First-principles data

crystal, space group, functional, result
TiNbMo, I4mm, r²SCAN, magnitude of e²qQ/h at the Nb site 8.06 MHz; highest nuclear quadrupole resonance frequency of niobium 1.34 MHz; electric field gradient (EFG) Vzz at molybdenum nuclei 1.05 ×10²¹ V/m²; asymmetry parameter of the electric field gradient at Mo 0.00; magnitude of e²qQ/h at the Mo site 0.560 MHz; highest nuclear quadrupole resonance frequency of molybdenum 0.168 MHz
Hf5TaRh4 intermetallic, P4/mmm, r²SCAN, hafnium 5d occupation number per atom 2.9; centre of gravity of the occupied Hf 5d states with respect to the Fermi energy -2.90 eV; tantalum 5d occupation number per atom 4.0; centre of gravity of the occupied Ta 5d states with respect to the Fermi energy -1.70 eV; rhodium 4d occupation number per atom 8.3; centre of gravity of the occupied Rh 4d states with respect to the Fermi energy -3.41 eV
ScBe3As3 (scandium beryllium arsenide), R-3, r²SCAN, electron DOS effective mass 1.9 m_e; electron effective density of states (Nc) at 300 K 6.7e+19 cm⁻³; CB1–CB2 separation 0.28 eV; effective hole mass 0.23 m_e; mh* (DOS) 0.48 m_e; 300 K effective density of valence-band states NV 8.4e+18 cm⁻³
SrMgZn2Ga intermetallic, I4mm, r²SCAN, average Bader charge of Sr 1.33 e; average Bader charge of Mg 1.20 e; average Bader charge of Zn -0.79 e; average Bader charge of Ga -0.96 e
Tl2NpO4 (thallium neptunium oxide), I4/mmm, r²SCAN, volume per atom 18.6 Å³/atom
Ag7Zn2GaSn2 intermetallic, Cmmm, r²SCAN, silver 4d occupation number per atom 9.8; centre of gravity of the occupied Ag 4d states with respect to the Fermi energy -5.08 eV; zinc 3d occupation number per atom 10; centre of gravity of the occupied Zn 3d states with respect to the Fermi energy -7.71 eV; gallium 4s occupation number per atom 1.5; centre of gravity of the occupied Ga 4s states with respect to the Fermi energy -6.23 eV
Fe6CoPt5 intermetallic, Immm, r²SCAN, absolute value of the spin moment μS at the Fe site (SOC included) 3.25 Bohr magnetons; absolute value of the spin moment μS at the Co site (SOC included) 1.93 Bohr magnetons; absolute value of the spin moment μS at the Pt site (SOC included) 0.41 Bohr magnetons; total spin magnetic moment with spin-orbit coupling 22.62 μB per formula unit
Ti2CoNiIr2Ga2, P-4m2, r²SCAN, 3d-projected local density of states at the Fermi level per eV per titanium atom 0.57; 3d-projected local density of states at the Fermi level per eV per cobalt atom 0.30; 3d-projected local density of states at the Fermi level per eV per nickel atom 0.82; 5d-projected local density of states at the Fermi level per eV per iridium atom 0.33; 4s-projected local density of states at the Fermi level per eV per gallium atom 0.029; 4p-projected local density of states at the Fermi level per eV per gallium atom 0.25
rocksalt LuBi, Fm-3m, r²SCAN+rVV10, volume per atom 29.3 Å³/atom
Ca4Ta2O9 (calcium tantalum oxide), P63/m, r²SCAN, compression modulus 108 GPa
PbIn2I2Br2, C2/m, r²SCAN+rVV10, electron effective mass 0.53 m_e
BaNi2Ge, Pmmn, r²SCAN, G 24.6 GPa; E-modulus 65.6 GPa; Poisson's ratio 0.33; calculated density 6.63 g/cm^3; bulk modulus −V(∂P/∂V) 64.6 GPa; universal anisotropy index (5G_V/GR + KV/KR − 6) 2.6